{"compound": "arsenene/SnSe heterobilayer", "method": "r2SCAN+rVV10", "binding energy per unit area [meV/Å²]": 19.51, "interlayer distance [angstrom]": 3.294, "interfacial dipole shift [eV]": 0.049}
{"compound": "Ge (110)/ZnSnP2 (110) heterojunction", "method": "hybrid DFT (HSE06)", "remark": "not checked against measurements", "valence band step from ZnSnP2 to Ge [eV]": 0.86, "conduction band step from ZnSnP2 to Ge [eV]": -0.15}
{"compound": "TiSb2 (110)/Pd3Sn (111) interface", "method": "r2SCAN+rVV10", "separation work [J m⁻²]": 2.45, "minimum interfacial distance [angstrom]": 2.58, "interfacial contact potential [eV]": -0.12}
{"compound": "TiCu2Al/diamond (110)", "method": "DFT (r2SCAN)", "interfacial energy σ [J m⁻²]": 2.92}
{"compound": "CsHgF3 (110)/cubic GaN (110) interface", "method": "r2SCAN+rVV10", "separation work [J m⁻²]": 2.04, "minimum interfacial distance [angstrom]": 1.87, "interface dipole (ID) [eV]": -0.77}
{"compound": "Pbcn Mo2C(010) on P6/mmm TaB2(0001)", "method": "r2SCAN+rVV10", "separation work [J m⁻²]": 5.34, "minimum interfacial distance [angstrom]": 2.13, "interfacial contact potential [eV]": -0.44}
{"compound": "BaZnF4 (010)/AgAlSe2 (101) interface", "method": "r2SCAN+rVV10", "separation work [J m⁻²]": 0.63, "minimum interfacial distance [angstrom]": 1.70, "interface dipole (ID) [eV]": -2.22}
{"compound": "1T'-MoTe2 (001)/ZrSiO4 (100) interface", "method": "r2SCAN+rVV10", "remark": "this method failed a lab check: work of separation", "separation work [J m⁻²]": 0.32}
{"compound": "amorphous Hf1O1.71N0.19 on GaN", "method": "DFT (r2SCAN)", "remark": "a learned potential made the glass", "gate insulator density ρ_ins [g cm⁻³]": 9.211, "high-frequency dielectric constant of the insulator": 4.431}
{"compound": "ZrO2-terminated BaZrO3 (001) (cubic perovskite type) with a Pt (111) overlayer", "method": "r2SCAN+rVV10 with HSE06 band edges", "electron Schottky barrier [eV]": 2.24}
{"compound": "Nb2AlC (0001)/TaON (100) interface", "method": "r2SCAN+rVV10 with HSE06 band edges", "remark": "this method failed a lab check: a barrier's change between two metals on one substrate", "electron Schottky barrier [eV]": 0.24, "hole Schottky barrier [eV]": 2.84}
{"compound": "ScB2 (10−11) (aluminium diboride type) with a Mg (0001) overlayer", "method": "r2SCAN+rVV10", "ideal work of separation (W_sep) [J m⁻²]": 1.81, "work of adhesion Wad (at most 2γ_metal) [J m⁻²]": 1.33, "equilibrium contact angle [°]": 0, "interfacial distance [angstrom]": 1.98}